amorphous InGaZnO4 of low density (4.75 g/cm³), Zn atom (bonded to 4 O; 3.26 Å from the defect) at an O vacancy (charge 0; the missing O was bonded to 2 In, 1 Ga and 1 Zn; nearest metals Ga at 2.0 Å, Zn at 2.5 Å, In at 2.6 Å, In at 2.9 Å and Zn at 3.3 Å) by HSE06 on r2SCAN geometries (remark: such values missed their lab check; a learned potential made the glass) -> ⁶⁷Zn NQCC (C_Q) 22.1 MHz